We ran optB88-vdW on rev-vdW-DF2 geometries on an ordered monolayer of the carboxylic acid C11H5F17O2 (R-COOH → RCOO* + H*, R = 1H,1H,2H,2H-perfluorodecyl, H* on a surface anion) on pristine Cu2O(111) (2.15 molecules/nm², 2 per cell) (remark: not checked against measurements; a non-stoichiometric surface may be more stable; protons moved, so the layer isn't quite the equation's product; includes a rearrangement of the surface) and found that its energy of reaction per attached molecule starting from the unfunctionalised substrate and the gas (negative if downhill) is -2.62 eV.